Calculated properties

HSE06@PBE run on β-germanium(IV) nitride [P6_3/m], (0001) facet, 6.2 Å thick layer finished: conduction band minimum below the vacuum level = 4.82 eV